Computed values

Crystal, Space group, System, Functional, Remark, Result
SnCdCu2S2Se2, "C2, no. 5", -0.75% (001) biaxial strain, DFT-PBEsol, -, volume 22.1 Å³/atom
W2SrBaO8, "I-4, no. 82", -, CHGNet 0.3.0 (machine-learned potential), -, volume 16.4 Å³/atom
GaYN2, "P-4m2, no. 115", -, DFT (LDA), -, volume 14.1 Å³/atom
SnGe6C, "P3m1, no. 156", -, DFT-r2SCAN, -, lattice constant a 3.904 Å; lattice constant c 13.03 Å; density 5.470 g/cm³; mean distance to the nearest neighbour 2.325 Å; shortest distance from C to its first shell of neighbours 2.025 Å; longest distance from C to its first shell of neighbours 2.025 Å
Sc2Ba3O7, "I4/mmm, no. 139", -, DFT-r2SCAN, -, formation energy -3.01 eV/atom
AuCs5O2Se, "P4/mmm, no. 123", -, DFT-r2SCAN, without LO-TO splitting, highest zone-center phonon frequency 578 cm-1
NiAs-type ScTe, -, -, DFT-r2SCAN, -, "density of states within about 0.2 eV of the Fermi level 0.716 states/eV per atom; mean Fermi velocity 3.597 10⁵ m/s; Drude plasma energy (mean over directions) 3.107 eV; Drude plasma energy (in the basal plane) 2.600 eV; Drude plasma energy (along c) 3.928 eV; resistivity times mean free path, ρλ (mean over directions) 20.22 10⁻¹⁶ Ω m²"
Al3Ru2Ca, "P4/mmm, no. 123", -, DFT-HSE06, -, calculated band gap 0.00 eV
Zn2LiNa3Ge2Se8, "P1, no. 1", -, DFT-PBEsol, -, static dielectric constant 9.3
Zr3SeTe5, "P3m1, no. 156", +1.6% (0001) biaxial strain, rVV10, -, lowest optical phonon at the zone centre (negative if imaginary) 20.40 cm⁻¹
Mg6NPAs2, Fm-3m, -, r²SCAN+rVV10, -, calculated smallest direct gap 1.415 eV
CdB2SiO6, "R-3, no. 148", -, mBJ, -, mean electron effective mass 0.56 m_e